Calculated properties

Calculations on monoclinic PdCrTe<sub>4</sub> (P2/m, monoclinic) with r2SCAN+rVV10 yield a magnetization M of 0.00 Bohr magnetons per atom.
With r2SCAN with HSE06 band edges, we obtain for As on Se's site in PdSe (P42/mbc) (site 16i at 0.11 0.82 0.22) a (-/+) CTL above the VBM of 0.53 eV and a (-/+) CTL below the CBM of 0.39 eV.
Calculations on tetragonal BaNi<sub>2</sub>P<sub>2</sub> (101) (I4/mmm, tetragonal) (top layer P, then Ni) with r²SCAN yield a change in distance of the outermost P atoms from the slab midplane on relaxation of 0.00 Å.
Calculations on Cd<sub>Sn</sub> in tetragonal rutile SnO<sub>2</sub> with r2SCAN with HSE06 band edges (remark: further charges may be stable) yield a no. of unpaired e⁻ (charge 0) of 2, a no. of unpaired e⁻ (charge -1) of 1 and a no. of unpaired e⁻ (charge -2) of 0.00.
Calculations on Br<sub>Se</sub> in trigonal AgScP<sub>2</sub>Se<sub>6</sub> (P-31c, trigonal) (defect formation energy minimized over growth conditions) with r2SCAN+rVV10 with HSE06 band edges yield a ΔH<sub>f</sub> (E<sub>F</sub> = E<sub>VBM</sub> + E<sub>g</sub>/2) of 1.13 eV.
With HSE, we obtain for O<sub>i</sub> in orthorhombic MgSn<sub>2</sub>O<sub>5</sub> (Cmcm, orthorhombic) a (+/2+) CTL above the VBM of 0.88 eV, a (+/2+) CTL below the CBM of 2.72 eV, a (0/+) CTL above the VBM of 1.19 eV, a (0/+) CTL below the CBM of 2.41 eV, a (2-/0) CTL above the VBM of 3.06 eV and a (2-/0) CTL below the CBM of 0.54 eV.
Calculations on tetragonal CrMnAs (101) (P4/nmm, tetragonal) (top layer Mn, then Cr) with r²SCAN yield an avg. surface energy γ<sub>s</sub> of 1.07 J/m^2 and a mean direction-averaged surface stress (tensile positive) of 0.4 N/m.
With r²SCAN, we obtain for the (10-11) surface of Ba3FeN3 (P63/m) (ending in Ba over Ba and N) an unoccupied surface-state position below the conduction band edge of 0.17 eV and a direction-averaged surface stress (tensile positive) of 0.1 N/m.